CuGaTeSe [I212121], temperature: 300
functional: r²SCAN
phonon thermal conductivity κ_ph in the direction where it is highest, from the Boltzmann equation with r2SCAN at 300 K: 7.00 W/(m·K)
isotropic average of the lattice thermal conductivity tensor at 300 K without isotopic disorder (phonon Boltzmann equation, r2SCAN meta-GGA): 6.69 W/(m·K)
τ_4ph⁻¹/τ_tot⁻¹ for heat-carrying modes (r2SCAN-BTE, T = 300 K): 12.4 %
mean free path above which phonons carry half of the heat at 300 K (Boltzmann transport, r²SCAN): 143.2 nm
lattice thermal conductivity κ_a at 300 K from r2SCAN BTE calculations: 6.40 W/(m·K)
lattice contribution to the thermal conductivity along b at 300 K (Boltzmann transport, r2SCAN meta-GGA): 6.46 W/(m·K)